Computed values

| Crystal | Symmetry | Functional | Result |
|---|---|---|---|
| Sr2La3Nb3O14 | C2 | DFT (r2SCAN) | mass per unit volume 5.68 g cm⁻³; formation energy ΔE_cp relative to the most competing phases 24 meV per atom; cohesive energy 6.74 eV per atom |
| Sn3Sb2Te2 | R-3m | vdW-DF3-opt2 | mass per unit volume 6.73 g cm⁻³; electronic DOS g(E_F) 0.476 per eV per atom |